First-principles data

## chalcopyrite BeSiAs2
MS2 results
hole mass (harmonic mean over directions): 0.258 m_e